DFT results

When a (01-11)-oriented surface of K3BaMn6Ga2As8 (No. 164) is calculated with r²SCAN, the work function φ is 3.12 eV.
When a (103)-oriented surface of TaMo3 (No. 123) is calculated with r²SCAN, the work function φ is 4.28 eV.
When a (10-11)-oriented surface of As5Te4 (No. 164) is calculated with r2SCAN+rVV10, the work function φ is 4.34 eV.
When a (110)-oriented surface of Zr2C (No. 136) is calculated with r²SCAN, the work function φ is 3.30 eV.